Simulation summary

formula; system; functional; remark; core-level Cu 2p3/2 binding energy (from the Fermi level, calibrated to one measured line) [eV]; core-level Cu 2p3/2 binding-energy shift (relative to the substrate's own line) [eV]; initial-state part of the Cu 2p3/2 shift (relative to the substrate's own line) [eV]; final-state (screening) part of the Cu 2p3/2 shift (relative to the substrate's own line) [eV]
adsorbate-free Cu(111); "surface Cu atom (bonded to 9 Cu, and to 2 Ge of the adsorbate; 0.2 Å above the adsorbate-free surface's top heavy atom) beside intact adsorbed Ge2H6, coverage = 1.14/nm2"; r2SCAN ΔSCF on r2SCAN+rVV10 geometries; "its lab check passed, but had no case like this; partly dissociated, with a bond stretched by over 18%; at best metastable, as a reacted form is lower"; 933.17; 0.37; 0.56; -0.19